Simulation summary

- In₃GaPAs₃ in P3m1, biaxial ε∥ = +0.75%, (0001) plane: r2SCAN+D4 theoretical minimum direct band gap 0.160 eV